Calculated properties

Ir(111) with one fcc-bound O atom per four top-layer Ir atoms (2×2 periodicity), surface Ir atom (bonded to 9 Ir, and to I of the adsorbate; 1.2 Å below the adsorbate-free surface's top heavy atom; one of 3 alike) beside intact adsorbed HfI4, θ = 0.98 nm⁻² by r²SCAN on r²SCAN+rVV10 geometries (remark: partly dissociated, with a bond stretched by over 18%; at best metastable, as a reacted form is lower; a bond of the surface opens) → Ir Bader charge (ground state) -0.05 e, Ir Bader charge (core-hole state, incl. hole charge) -0.20 e, CLS_max − CLS_min for Ir 4f7/2 over like atoms (initial state) 0.29 eV